formula & symmetry & system & theory & result \\
\hline
Zn₂AuMgSr & Imm2 & - & DFT (r2SCAN) & electrons per atom (filled shells, Au 5d) 9.8; band centre from the Fermi level (filled shells, Au 5d) -4.94 eV; electrons per atom (filled shells, Zn 3d) 10; band centre from the Fermi level (filled shells, Zn 3d) -7.41 eV \\
Al₂CaGe₂O₈ & P3̄ & - & DFT (r2SCAN) & field gradient Vzz (Ca) -0.49 ×10²¹ V/m²; field gradient's asymmetry (Ca) 0.00; quadrupole coupling size (Ca) 0.488 MHz; highest NQR line (Ca) 0.105 MHz; field gradient Vzz (Al) -0.66 ×10²¹ V/m²; field gradient's asymmetry (Al) 0.00 \\
InZnTiMg & Pmmm & - & DFT (r2SCAN) & states at the Fermi level per eV per atom of its element (Ti 3d) 0.85; states at the Fermi level per eV per atom of its element (Zn 3d) 0.007; states at the Fermi level per eV per atom of its element (In 5s) 0.007; states at the Fermi level per eV per atom of its element (In 5p) 0.21 \\
C5H4CuN2O4 & P21/c & - & r2SCAN+rVV10 & elastic constant (C44) 8.2 GPa; elastic constant (C55) 7.7 GPa; elastic constant (C66) 18.1 GPa; elastic constant (C15) 0.7 GPa; elastic constant (C25) -4.6 GPa; elastic constant (C35) 0.6 GPa \\
Ga₂Ir₄CrSc & P4/mmm & 193Ir nuclear gamma resonance (NGR) spectrum & DFT (r2SCAN) & isomer shift against Ir metal (Ir) -0.20 mm/s \\
MoLa₂N₄ & P2₁/c & - & DFT (r2SCAN) & distance to the next valence band 0.13 eV \\
Sn₄Mg & I4/mmm & - & DFT (r2SCAN) & states at the Fermi level per eV per atom of its element (Sn 5s) 0.040; states at the Fermi level per eV per atom of its element (Sn 5p) 0.21 \\
RhMnTiHf & P4mm & - & DFT (r2SCAN) & electrons per atom (filled shells, Hf 5d) 3.1; band centre from the Fermi level (filled shells, Hf 5d) -2.69 eV; electrons per atom (filled shells, Ti 3d) 2.8; band centre from the Fermi level (filled shells, Ti 3d) -2.19 eV; electrons per atom (filled shells, Mn 3d) 6.0; band centre from the Fermi level (filled shells, Mn 3d) -1.46 eV \\
NiMo₃ & Cmmm & - & DFT (r2SCAN) & unscreened plasma energy of free electrons 6.70 eV; least unscreened plasma energy over polarisations 5.85 eV; lowest plasmon 11.16 eV; plasmonic quality −ε1/ε2 at 633 nm 0.04; sunlight absorbed by an opaque piece 33 %; daylight through a 10 nm film 13 % \\
PtV₂N & Cmcm & - & DFT (r2SCAN) & mean Bader basin volume (V) 8.9 Å³; mean Bader basin volume (Pt) 18.9 Å³; mean Bader basin volume (N) 9.5 Å³ \\
TlNaK₂O₃ & P2₁/c & - & DFT (r2SCAN) & gap slope with pressure 28.8 meV/GPa; calculated gap slope with log volume -1.11 eV; calculated least direct gap slope with log volume -1.11 eV; hydrostatic bulk modulus 38.5 GPa \\
Sc3Co & Pnma & - & DFT (r2SCAN) & electrons per atom (filled shells, Sc 3d) 1.9; band centre from the Fermi level (filled shells, Sc 3d) -1.36 eV; electrons per atom (filled shells, Co 3d) 8.0; band centre from the Fermi level (filled shells, Co 3d) -1.73 eV \\
BiF3 & Pnma & - & DFT (r2SCAN) & calculated least direct gap with spin-orbit coupling 4.29 eV \\
Ga₂PbSb₂O₇ & R32 & - & DFT (r2SCAN) & hole mass (in the ab plane) 1.2 m_e; hole mass (along c) 0.68 m_e \\
GaAgPd₅ & P4/mmm & - & DFT (r2SCAN) & interband ε2 (0.5 eV) 42; interband ε2 (0.75 eV) 38; interband ε2 (1 eV) 30; interband ε2 (1.25 eV) 26; interband ε2 (1.5 eV) 23; interband ε2 (2 eV) 17 \\
Cu₂RhZr & I4/mmm & - & DFT (r2SCAN) & mean Bader basin volume (Zr) 12.5 Å³; mean Bader basin volume (Rh) 18.3 Å³; mean Bader basin volume (Cu) 13.5 Å³ \\